GGA-PBEsol gives K2MgZrS4 (P2/m) (remark: doubtful) a mean electronic dielectric constant ε∞ of 5.910 and a static refractive index n(0) averaged over directions of 2.431.
GGA-PBEsol predicts that Zr₄Mo (I4/m) has a bulk modulus of 105 GPa.
HSE predicts that AgMn₂GaTe₄ (I4̄2m) (remark: not the ground state) has a calculated band gap Eg of 1.19 eV.
GGA-PBEsol gives Ag2PdF3Br (Amm2) a mean atomic volume of 17.3 Å^3/atom.